{"compound": "gas-phase dissociative ionization e⁻ + HfF2(NMe2) → HfF2 + NMe2⁺ + 2 e⁻", "method": "CCSD(T)//ωB97X-D3(BJ)", "remark": "not checked against measurements; the spin-orbit correction may lower a closed shell slightly too much; a ground state's spin is unsure; the ion is taken intact, though it has a lower isomer", "0 K thermochemical threshold energy [eV]": 12.76}
{"compound": "beta-trisilicon tetranitride", "system": "Si vacancy (V_Si), charge -3, spin 1/2, about Cs symmetry, nucleus: Si with 4 N at 1.65 to 1.78 Å, part of the defect, 1.65 Å from the atom with the most spin", "method": "HSE06", "atomic spin population (Voronoi partitioning) [electrons]": 0.005, "net s-electron spin within the atom's projector augmented-wave sphere [electrons]": -0.003, "l = 1 component of the spin population in the atom's PAW sphere [electrons]": -0.005, "integrated d spin density inside the atomic PAW sphere [electrons]": 0.009}
{"compound": "gamma-TiCu", "space_group": "P4/nmm", "method": "PBEsol + Boltzmann transport with electron-phonon scattering", "remark": "the same calculation in r2SCAN missed its lab check on Hall coefficients for a constant mean free path", "normal Hall coefficient at 295 K (low field along a, negative for n-type conduction) [×10⁻¹⁰ m³/C]": 1.07, "low-field ordinary Hall coefficient RH at 295 K for B ∥ c [×10⁻¹⁰ m³/C]": 0.460, "orientationally averaged weak-field ordinary Hall coefficient at 295 K [×10⁻¹⁰ m³/C]": 0.866, "phonon-limited Hall mobility at 295 K from direction-averaged transport coefficients [cm² V⁻¹ s⁻¹]": 5.3}
{"compound": "isolated Al⁰–In⁰ atom pair", "system": "lowest state found, impact parameter b = 0, vs. Ecm", "method": "scalar-relativistic r2SCAN", "remark": "not checked against measurements", "internuclear separation at closest approach for E = 1000 eV [Å]": 0.532, "internuclear separation at closest approach for E = 3000 eV [Å]": 0.3599}